Calculations on Al3Au8La3 in C2/m with r2SCAN yield a volume-normalised absorption cross-section of a small spherical particle in water over 400–700 nm of 22 μm²/μm³ and a volume-normalised absorption cross-section of a small spherical particle in water over 700–1350 nm of 5.2 μm²/μm³.
Calculations on Sn6Au2Pd in C2/m with r2SCAN yield a volume-normalised absorption cross-section of a small spherical particle in water over 400–700 nm of 12 μm²/μm³ and a volume-normalised absorption cross-section of a small spherical particle in water over 700–1350 nm of 3.5 μm²/μm³.
With r2SCAN, we obtain for Au6AgSb in Fmmm a volume-normalised absorption cross-section of a small spherical particle in water over 400–700 nm of 18 μm²/μm³ and a volume-normalised absorption cross-section of a small spherical particle in water over 700–1350 nm of 3.1 μm²/μm³.
Calculations on ordered MgHf0.5Zr1.5N3 in C2/m with r2SCAN yield a volume-normalised absorption cross-section of a small spherical particle in water over 400–700 nm of 9.7 μm²/μm³ and a volume-normalised absorption cross-section of a small spherical particle in water over 700–1350 nm of 30 μm²/μm³.